## Sc2CrH6 [Fm-3m], (111) surface, 7.5 Å film
DFT-r2SCAN results
surface energy: 1.06 J/m2

## RuCuAl4 [I4/mmm], neutral Al vacancy, 24-atom cell, from the pure elements
PET-OMat-S (machine-learned potential) results
formation energy: 1.42 eV

## D019 Fe3Ga [P63/mmc], Pt substituting for Fe, 5.56% Pt
r2SCAN+rVV10 results
density of states within about 0.4 eV of the Fermi level: 0.573 states/eV per atom
spin polarisation near the Fermi level: -41.75 %
net spin moment of the cell: 43.09 μB
largest spin moment on one atom: 2.741 μB

## In3GaSe3S [Pmc21]
r2SCAN+D4 results
calculated band gap: 1.02 eV

## (100) ZrTa₂C surface [Cmmm], 7.2 Å film
DFT-PBEsol results
density of states within about 0.2 eV of the Fermi level: 0.979 states/eV per atom

## (010) Cd₄HgS₄Te surface [Cm], 6.3 Å film
DFT-r2SCAN results
surface energy: 0.39 J/m2

## cubic CsCdCl₃, neutral Cs vacancy (V_Cs), 40-atom cell
DFT-r2SCAN results
largest spin moment on one atom: 0.034 μB

## Al₂MnWO₈ [Cmmm]
r2SCAN+rVV10 results
electron effective mass: 0.63 m_e

## Ta3AlC2 [P63/mmc], Hf substituting for Ta (3-fold site), 1 in 24
DFT-r2SCAN results
substitution energy: -0.37 eV

## (110) Mg₃IrAu₂ surface [P4/mmm], 4.4 Å film
DFT-r2SCAN results
surface energy: 1.17 J/m2

## (100) V₇Pt surface [I4/mmm], 6.3 Å film
DFT-HSE06 results
remark: doubtful: it includes the strain energy of another functional's geometry
surface energy: 3.01 J/m2

## Cu2FeGeSe4 [Fmm2]
DFT-HSE06 results
largest spin moment on one atom: 3.433 μB

## NiAl₇ [Fm-3m], neutral Ni vacancy (V_Ni), 64-atom cell
BEEF-vdW results
remark: doubtful
density of states within about 0.4 eV of the Fermi level: 0.456 states/eV per atom

## La₃ScAs₄Te₄ [Pm]
DFT-HSE06 results
density: 6.576 g/cm³
mean distance to the nearest neighbour: 2.923 Å
lattice constant a: 7.716 Å
lattice constant b: 4.103 Å
lattice constant c: 10.14 Å
β of the conventional cell: 90.64 °

## ScCo2BSi [I4mm], (100) surface, 7.2 Å film
rev-vdW-DF2 results
calculated band gap: 0.00 eV

## ZrPdCuIn [F-43m]
mTASK results
density of states within about 0.4 eV of the Fermi level: 0.374 states/eV per atom

## LaPdAuSn₂ [P-1], neutral La vacancy (V_La), 30-atom cell
DFT-r2SCAN results
mean outward shift of the defect site's first shell of neighbours: -0.005 Å
largest shift of a host atom: 0.152 Å

## ε-Fe, Mo at a substitutional site (Mo_Fe), 1 in 36
DFT-r2SCAN results
remark: doubtful
density of states within about 0.4 eV of the Fermi level: 0.987 states/eV per atom
spin polarisation near the Fermi level: -64.81 %
net spin moment of the cell: 94.28 μB
largest spin moment on one atom: 2.888 μB

## Ag₂GaBS₄ [I-4]
DFT-PBEsol results
elastic Debye temperature: 279.8 K

## Mn2AuC [R-3m]
DFT-PBEsol results
bulk modulus: 184 GPa

## SrSnS₂F [P4/nmm], neutral Sn vacancy (V_Sn), 40-atom cell, from the pure elements
r2SCAN+SOC results
remark: doubtful
formation energy: 2.45 eV

## (10-10) Mg₃Y₃AuCu₂ surface [P-62m], 6.4 Å film
r2SCAN+SOC results
remark: doubtful: it includes the strain energy of another functional's geometry
surface energy: 1.26 J/m2

## Zr5In [Cmmm]
DFT-PBEsol results
volume: 21.9 Å³/atom

## InGaSSe [Pmn21], neutral Ga vacancy, 32-atom cell, from the pure elements
DFT (LDA) results
remark: doubtful: it includes the strain energy of another functional's geometry
formation energy: 3.30 eV

## YSc₂Pd₄In [R-3m], neutral Y on the In site (Y_In), 32-atom cell, from the pure elements
DFT-HSE06 results
remark: doubtful: it includes the strain energy of another functional's geometry
formation energy: 0.34 eV

## BaScAuS₃ [Cmcm]
DFT-HSE06 results
remark: doubtful: it includes the strain energy of another functional's geometry
formation energy: -1.63 eV/atom

## Ni₆In₂SnSb [Pmm2]
DFT (LDA) results
density of states within about 0.4 eV of the Fermi level: 0.614 states/eV per atom

## tetragonal SiS₂
RS-DDH results
calculated widest gap near the Fermi level: 4.734 eV
calculated gap between filled and empty levels: 4.734 eV

## MgHfPd₂ [P6₃/mmc], Au at the Pd position (Au_Pd), 1 in 16
SCAN+rVV10 results
remark: doubtful: it includes the strain energy of another functional's geometry
substitution energy: -0.05 eV

## GeSiC [I-4m2], Ga at the Si position (Ga_Si), 1 in 10
DFT (LDA) results
density of states within about 0.4 eV of the Fermi level: 0.107 states/eV per atom

## Zn₅S₂SeTe₂ [Cm], I at the S position (I_S) (site 1 of 2), 1 in 6
DFT (LDA) results
remark: doubtful: it includes the strain energy of another functional's geometry
substitution energy: 2.04 eV

## Zr₄InN₂ [Cmcm], neutral Zr vacancy (V_Zr) (3-fold site), 28-atom cell, from the pure elements
PET-OMat-S (machine-learned potential) results
formation energy: 2.04 eV